| Formula | System | Theory | Remark | Result |
|---|---|---|---|---|
| CH3C(CH2)CH3 adsorbed on Mo/N-terminated β-Mo2N(001) | - | optB88-vdW//rev-vdW-DF2 | the same calculation in rev-vdW-DF2 missed its lab check | ΔE_ads (negative for stable adsorption) -1.44 eV; ΔEf [CH4(g)/H2(g) reference] 1.83 eV |
| SiMe3(NMe2) adsorbed on chlorinated monoclinic HfO2(-111), with 2.3 terminal Cl and 6.9 bridging Cl per nm² | adsorbed without dissociation, 0.76/nm² | RPA+rSE@PBEsol//r²SCAN+rVV10 | not checked against measurements | binding energy to the surface (negative if bound) -0.52 eV |
| Pt(MeCp)Me3 adsorbed on bare TiN(111), ending in Ti | adsorbed without dissociation, 1.08/nm² | rev-vdW-DF2 | the same calculation in r2SCAN+rVV10 missed its lab check; partly dissociated, with a bond stretched by over 18%; may include a change of the slab's magnetic state; at best metastable, as a reacted form is lower in r2SCAN+rVV10 | binding energy to the surface (negative if bound) -2.69 eV |
| cyclo-CH(CH2CH3)CH2CH2CH2CH2_ads at the Co(0001) surface | - | RPBE//rev-vdW-DF2 | the same calculation in rev-vdW-DF2 missed its lab check | ΔE_ads (negative for stable adsorption) 0.44 eV; ΔEf [CH4(g)/H2(g) reference] 6.11 eV |
| ZrCp(NMe2)3 adsorbed on bare C54-TiSi2(001) | adsorbed without dissociation, 0.64/nm² | r²SCAN+rVV10 | not checked against measurements; the thin slab distorts; the surface is metastable, as it has a lower form; at best metastable, as a reacted form is lower in r2SCAN+rVV10 | binding energy to the surface (negative if bound) -2.49 eV |
| CH4 adsorbed on hydroxylated rutile SnO2(110), with 4.7 terminal OH and 4.7 bridging OH per nm² | adsorbed without dissociation, 0.78/nm² | RPBE-D3//r²SCAN+rVV10 | not checked against measurements; depends on the slab's thickness | binding energy to the surface (negative if bound) -0.16 eV |
| adsorption system of CF on hydroxylated ZrO2(-111) (monoclinic phase), 4.5 bridging OH nm^-2 | adsorbed without dissociation, 0.75/nm² | r²SCAN+rVV10 | not checked against measurements; at best metastable, as a reacted form is lower in r2SCAN+rVV10; a bond of the surface opens | binding energy to the surface (negative if bound) -1.95 eV |
| SiMe3(NHSiMe3) adsorbed on bare InP(110) | adsorbed without dissociation, 0.68/nm² | HSE06-D3//r²SCAN+rVV10 | the same calculation in r2SCAN+rVV10 missed its lab check | binding energy to the surface (negative if bound) -1.24 eV |
| adsorbed HfCl4 on hydroxylated anatase-TiO2(001), 4.7 terminal OH/nm² | adsorbed without dissociation, 0.78/nm² | ωB97M-V//r²SCAN+rVV10 | not checked against measurements; the real surface's reconstruction is left out | binding energy to the surface (negative if bound) -1.68 eV |
| EtSH adsorbed on Mo(110), with half a layer of O in threefold hollows (2×1) | adsorbed without dissociation, 0.89/nm² | rev-vdW-DF2 | not checked against measurements; at best metastable, as a reacted form is lower in r2SCAN+rVV10 | binding energy to the surface (negative if bound) -1.11 eV |
| TiF4 on an isolated monolayer of MoS2 | adsorbed without dissociation, 0.72/nm² | RPBE-D3//r²SCAN+rVV10 | not checked against measurements | binding energy to the surface (negative if bound) -0.28 eV |
| Al(N(CH3)2)2(CH3) adsorbed on Al-terminated γ-TiAl(110) | - | RPBE//rev-vdW-DF2 | the same calculation in rev-vdW-DF2 missed its lab check | ΔE_ads (negative for stable adsorption) -1.22 eV; formation energy relative to Al(s), CH4(g), NH3(g) and H2(g) 3.70 eV |